wurtzite GaN with Gd on 16.7% of the cation sites, (0001) film at -3% biaxial strain, one quasi-random Ga40Gd8N48 cell, single domain by GGA-PBEsol (remark: the same calculation in r2SCAN+rVV10 missed its lab check) => substrate-clamped piezoelectric constant d33,f in the out-of-plane direction 1.59 pm/V
ZrO2 (Pca2₁) doped with Ge at 6.25% of the cation sublattice, (001) thin film under +1% epitaxial strain, equal biaxial, one Zr30Ge2O64 SQS supercell, single-domain, Cartesian 1 along the longest lattice vector of the polar cell, 3 along +P with fluorite as the zero of polarization by r2SCAN+rVV10 (remark: not checked against measurements) => substrate-clamped piezoelectric constant d33,f in the out-of-plane direction -5.75 pm/V